r2SCAN+rVV10 and r2SCAN predicts that orthorhombic Ba2ScAlS5 [Cmc21, no. 36] has a longitudinal piezoelectric e constant maximised over direction of 0.11 C/m², an effective d33 along the optimum direction of 6.1 pC/N, a highest piezoelectric d constant for shear deformation of 11.5 pC/N, a hydrostatic charge coefficient dh (absolute value) of 1.4 pC/N, a maximum longitudinal piezoelectric voltage coefficient g33* of 55.8 mV m/N and a max. coupling kt² of 0.2 %.

r2SCAN+U gives triclinic ZnFeSn2O6 [P1, no. 1] a V/N of 11.6 Å³ per atom.

DFT (r2SCAN) gives rhombohedral Y3MgRh4 [R-3m, no. 166] a ρa(300 K) of 6.1 μΩ cm and a ρc(300 K) of 5.7 μΩ cm.

DFT (r2SCAN) gives hexagonal Ca3(BO3)As [P63/mmc, no. 194] (at 600 K) a phonon thermal conductivity (κph) of 1.7 W/m·K, a phonon thermal conductivity of the isotopically pure crystal of 1.7 W/m·K, a lattice thermal conductivity at a grain size of 100 nm of 1.5 W/m·K, a thermal diffusivity of the lattice of 0.76 mm²/s, a CV/V of 2.22 MJ/(m³ K) and a heat-capacity-weighted phonon–phonon linewidth in per cent of frequency of 6.6.